Q: What does r2SCAN with spin–orbit coupling give for electron transport in rhombohedral La6MoO12 [R-3] (remark: The electrons are so heavy that they may hop rather than move in bands, which the calculation assumes)?
A: The Seebeck coefficient S at T = 900 K and doping concentration 1e+18 cm⁻³ is -804 μV K⁻¹, the Seebeck coefficient S at T = 900 K and doping concentration 1e+19 cm⁻³ is -606 μV K⁻¹, the Seebeck coefficient S at T = 900 K and doping concentration 1e+20 cm⁻³ is -407 μV K⁻¹ and the Seebeck coefficient S at T = 900 K and doping concentration 1e+21 cm⁻³ is -205 μV K⁻¹.

Q: What does HSE06 with spin–orbit coupling give for electron transport in monoclinic Ca4Nb2O9 [P21/c]?
A: The Seebeck coefficient S at T = 900 K and doping concentration 1e+18 cm⁻³ is -744 μV K⁻¹, the Seebeck coefficient S at T = 900 K and doping concentration 1e+19 cm⁻³ is -546 μV K⁻¹, the Seebeck coefficient S at T = 900 K and doping concentration 1e+20 cm⁻³ is -349 μV K⁻¹ and the Seebeck coefficient S at T = 900 K and doping concentration 1e+21 cm⁻³ is -160 μV K⁻¹.

Task: estimate the r2SCAN with spin–orbit coupling result for mobile holes (h⁺) in monoclinic lithium metatitanate.
Answer: Seebeck coefficient S at T = 900 K and doping concentration 1e+18 cm⁻³ 846 μV K⁻¹, Seebeck coefficient S at T = 900 K and doping concentration 1e+19 cm⁻³ 648 μV K⁻¹, Seebeck coefficient S at T = 900 K and doping concentration 1e+20 cm⁻³ 450 μV K⁻¹ and Seebeck coefficient S at T = 900 K and doping concentration 1e+21 cm⁻³ 256 μV K⁻¹

Task: estimate the HSE06 with spin–orbit coupling result for mobile holes (h⁺) in trirutile magnesium ditantalate.
Answer: Seebeck coefficient S at T = 900 K and doping concentration 1e+18 cm⁻³ 715 μV K⁻¹, Seebeck coefficient S at T = 900 K and doping concentration 1e+19 cm⁻³ 517 μV K⁻¹, Seebeck coefficient S at T = 900 K and doping concentration 1e+20 cm⁻³ 321 μV K⁻¹ and Seebeck coefficient S at T = 900 K and doping concentration 1e+21 cm⁻³ 142 μV K⁻¹

Task: estimate the HSE06 with spin–orbit coupling result for mobile holes (h⁺) in orthorhombic SrGa2Se4 (strontium selenogallate) [Cccm].
Answer: Seebeck coefficient S at T = 900 K and doping concentration 1e+18 cm⁻³ 722 μV K⁻¹, Seebeck coefficient S at T = 900 K and doping concentration 1e+19 cm⁻³ 524 μV K⁻¹, Seebeck coefficient S at T = 900 K and doping concentration 1e+20 cm⁻³ 326 μV K⁻¹ and Seebeck coefficient S at T = 900 K and doping concentration 1e+21 cm⁻³ 135 μV K⁻¹

Q: What does r2SCAN with spin–orbit coupling give for mobile holes (h⁺) in tetragonal Cs3PtH5 [P4/mbm]?
A: The Seebeck coefficient S at T = 900 K and doping concentration 1e+18 cm⁻³ is 609 μV K⁻¹, the Seebeck coefficient S at T = 900 K and doping concentration 1e+19 cm⁻³ is 412 μV K⁻¹, the Seebeck coefficient S at T = 900 K and doping concentration 1e+20 cm⁻³ is 222 μV K⁻¹ and the Seebeck coefficient S at T = 900 K and doping concentration 1e+21 cm⁻³ is 76 μV K⁻¹.

Task: estimate the r2SCAN with spin–orbit coupling result for mobile holes (h⁺) in tetragonal MgHg2CdSe4 [I-42m] (remark: The undoped crystal's own electrons and holes change the coefficient by 10 μV/K or more up to 10¹⁸ per cm³ at 600 K and up to 10¹⁹ at 900 K, and the second set's often at heavier doping and lower temperature too. Those values, of which some even have their sign reversed, hang on the gap, and on giving electrons and holes the same relaxation time. r2SCAN usually makes a gap too narrow. HSE06 gives these bands a gap of 1.03 eV).
Answer: Seebeck coefficient S at T = 900 K and doping concentration 1e+18 cm⁻³ -49 μV K⁻¹, Seebeck coefficient S at T = 900 K and doping concentration 1e+19 cm⁻³ 465 μV K⁻¹, Seebeck coefficient S at T = 900 K and doping concentration 1e+20 cm⁻³ 305 μV K⁻¹ and Seebeck coefficient S at T = 900 K and doping concentration 1e+21 cm⁻³ 142 μV K⁻¹

Task: estimate the r2SCAN with spin–orbit coupling result for electrons in Ba3SrO4 [Pm-3m].
Answer: Seebeck coefficient S at T = 900 K and doping concentration 1e+18 cm⁻³ -660 μV K⁻¹, Seebeck coefficient S at T = 900 K and doping concentration 1e+19 cm⁻³ -462 μV K⁻¹, Seebeck coefficient S at T = 900 K and doping concentration 1e+20 cm⁻³ -268 μV K⁻¹ and Seebeck coefficient S at T = 900 K and doping concentration 1e+21 cm⁻³ -101 μV K⁻¹

Q: What does r2SCAN with spin–orbit coupling give for electron transport in orthorhombic HgCd3O4 [Pmn21] (remark: The undoped crystal's own electrons and holes change the coefficient by 10 μV/K or more up to 10¹⁹ per cm³ at 300 K, up to 10¹⁹ at 600 K and up to 10¹⁹ at 900 K, and the second set's often at heavier doping and lower temperature too. Those values hang on the gap, and on giving electrons and holes the same relaxation time. r2SCAN usually makes a gap too narrow. HSE06 gives these bands a gap of 0.56 eV)?
A: The Seebeck coefficient S at T = 900 K and doping concentration 1e+18 cm⁻³ is -67 μV K⁻¹, the Seebeck coefficient S at T = 900 K and doping concentration 1e+19 cm⁻³ is -72 μV K⁻¹ and the Seebeck coefficient S at T = 900 K and doping concentration 1e+20 cm⁻³ is -80 μV K⁻¹.

Q: What does HSE06 with spin–orbit coupling give for holes in In2Se2S [C2/m]?
A: The Seebeck coefficient S at T = 900 K and doping concentration 1e+18 cm⁻³ is 757 μV K⁻¹, the Seebeck coefficient S at T = 900 K and doping concentration 1e+19 cm⁻³ is 559 μV K⁻¹, the Seebeck coefficient S at T = 900 K and doping concentration 1e+20 cm⁻³ is 361 μV K⁻¹ and the Seebeck coefficient S at T = 900 K and doping concentration 1e+21 cm⁻³ is 166 μV K⁻¹.

Q: What does r2SCAN with spin–orbit coupling give for electron transport in tetragonal In2S3 (indium sulphide) [I41md]?
A: The Seebeck coefficient S at T = 900 K and doping concentration 1e+18 cm⁻³ is -490 μV K⁻¹, the Seebeck coefficient S at T = 900 K and doping concentration 1e+19 cm⁻³ is -296 μV K⁻¹ and the Seebeck coefficient S at T = 900 K and doping concentration 1e+20 cm⁻³ is -125 μV K⁻¹.

Q: What does r2SCAN with spin–orbit coupling give for mobile holes (h⁺) in orthorhombic MgZn2O3 [Imm2]?
A: The Seebeck coefficient S at T = 900 K and doping concentration 1e+18 cm⁻³ is 824 μV K⁻¹, the Seebeck coefficient S at T = 900 K and doping concentration 1e+19 cm⁻³ is 626 μV K⁻¹, the Seebeck coefficient S at T = 900 K and doping concentration 1e+20 cm⁻³ is 429 μV K⁻¹ and the Seebeck coefficient S at T = 900 K and doping concentration 1e+21 cm⁻³ is 241 μV K⁻¹.

Q: What does r2SCAN with spin–orbit coupling give for electrons in Ga2Si2O7 [P21/c]?
A: The Seebeck coefficient S at T = 900 K and doping concentration 1e+18 cm⁻³ is -521 μV K⁻¹, the Seebeck coefficient S at T = 900 K and doping concentration 1e+19 cm⁻³ is -325 μV K⁻¹ and the Seebeck coefficient S at T = 900 K and doping concentration 1e+20 cm⁻³ is -146 μV K⁻¹.

Task: estimate the HSE06 with spin–orbit coupling result for electrons in cubic ZrO2 [Fm-3m].
Answer: Seebeck coefficient S at T = 900 K and doping concentration 1e+18 cm⁻³ -717 μV K⁻¹, Seebeck coefficient S at T = 900 K and doping concentration 1e+19 cm⁻³ -519 μV K⁻¹, Seebeck coefficient S at T = 900 K and doping concentration 1e+20 cm⁻³ -325 μV K⁻¹ and Seebeck coefficient S at T = 900 K and doping concentration 1e+21 cm⁻³ -165 μV K⁻¹

Task: estimate the HSE06 with spin–orbit coupling result for electron transport in monoclinic CuMgInTe3 [Cm].
Answer: Seebeck coefficient S at T = 900 K and doping concentration 1e+18 cm⁻³ -511 μV K⁻¹, Seebeck coefficient S at T = 900 K and doping concentration 1e+19 cm⁻³ -324 μV K⁻¹ and Seebeck coefficient S at T = 900 K and doping concentration 1e+20 cm⁻³ -176 μV K⁻¹

Task: estimate the HSE06 with spin–orbit coupling result for electron transport in monoclinic ThTe3 (thorium tritelluride) [P21/m].
Answer: Seebeck coefficient S at T = 900 K and doping concentration 1e+18 cm⁻³ -453 μV K⁻¹, Seebeck coefficient S at T = 900 K and doping concentration 1e+19 cm⁻³ -462 μV K⁻¹, Seebeck coefficient S at T = 900 K and doping concentration 1e+20 cm⁻³ -277 μV K⁻¹ and Seebeck coefficient S at T = 900 K and doping concentration 1e+21 cm⁻³ -105 μV K⁻¹